When Fe substituting for B (6-fold site) in MgB4 [Pnma] (1 in 32) is calculated with r2SCAN+rVV10, the substitution energy is 3.3 eV. We ran r2SCAN meta-GGA on the neutral nitrogen vacancy (V_N) (next to 2 Al and 3 Mg) in AlInMg3N4 [Cc] (36-atom cell, chemical potentials of the pure elements) and found that its formation energy is 4.9 eV. When CuSr2SO2 [Immm] is calculated with MS-PBEl (remark: doubtful: it includes the strain energy of another functional's geometry), the energy of mixing from Sr2CuO3 and Sr2CuS3 in the Immm structure is 224.5 meV/atom. When the neutral indium vacancy (V_In) in Al3InAsSb3 [Pm] (simulation box of 32 atoms) is calculated with HSE06 hybrid DFT, the computed widest gap near the Fermi level is 0.264 eV and the computed gap between filled and empty levels is 0.000 eV. When the (001) surface of TiNi4P2 [P42/mnm] (8.8 Å film) is calculated with HISS, the work function is 4.8 eV. When a cadmium atom occupying a gallium lattice site (Cd_Ga) in AlGaSc [P-6m2] (1 in every 12 substituted) is calculated with PET-OMAD-S (machine-learned potential), the substitution energy is 0.7 eV. We ran r2SCAN meta-GGA on YPo (001) [Fm-3m] (15.6-Å-thick slab) and found that its mean distance to the nearest neighbour is 3.140 Å, its distance between the film's outermost nuclei is 14.04 Å and its shortest distance between two atoms is 3.071 Å. We ran r2SCAN meta-GGA on a nickel atom occupying a germanium lattice site (Ni_Ge) in Cd2GeAs4 [Pnma] (1 in every 4 substituted) and found that its lattice constant a is 7.282 Å, its lattice constant b is 7.476 Å, its lattice constant c is 12.49 Å, its mean distance from the doped site to its 4 nearest neighbours is 2.315 Å and its change in volume per atom is -2.068 %. When a neutral nickel antisite on the iron site (Ni_Fe) (site 2 of 2) in Ni2PtFe [I4/mmm] (48-atom cell, chemical potentials of the pure elements) is calculated with DFT (PBEsol), the formation energy is 0.4 eV. When P substituting for Ga in hexagonal InGaO3 [P63/mmc] (1 in 6) is calculated with r2SCAN meta-GGA, the computed widest gap near the Fermi level is 1.713 eV and the computed gap between filled and empty levels is 0.000 eV. Experimentally, undoped InGaO3 (β-Ga2O3 type, C2/m) has a band gap of 3.3 eV (approximate). We ran r2SCAN meta-GGA on ordered Ta0.75Nb0.25P [Cm] and found that its volume is 15 Å³/atom. We ran HSE06 hybrid DFT on a (10-10)-cut slab of ZnRhY (film thickness ~12 Å, plane indexed on the ordered lattice, Co replacing the outermost Rh atoms) and found that its computed band gap is 0.0 eV. When the (10-10) surface of Sc3CoAl3Sn2 [P-62m] (12.0 Å film) is calculated with r2SCAN meta-GGA, the density of states within about 0.2 eV of the Fermi level is 0.525 states/eV per atom. When AgPdO2 (100) [C2/m] (5.7-Å-thick slab) is calculated with MS0, the ionization energy is 4.4 eV. When Br substituting for S in Ag2HgGeSTe3 [Cm] (1 in 4) is calculated with optB86b-vdW, the computed gap between filled and empty levels is 0.000 eV. We ran DFT (PBEsol) on a cerium atom occupying an yttrium lattice site (Ce_Y) in scheelite-type VYO4 [I4_1/a] (Ce doping level: 12.5%) and found that its lattice constant a is 5.020 Å, its lattice constant c is 11.17 Å, its mean distance from the doped site to its 8 nearest neighbours is 2.403 Å and its change in volume per atom is 0.969 %.